## low-density a-InGaZnO4 (5.53 g/cm³) with interstitial H, total charge -1, hydroxyl O with neighbours Zn (1.93 Å) and Ga (1.96 Å), 1.83 Å between H and the next O
r2SCAN results
remark: a learned potential made the glass; this method's wavenumbers just missed their lab check
harmonic O–H stretch wavenumber: 3388 1/cm
O-H bond length: 0.981 Å
Bader net charge on hydrogen: 0.61 e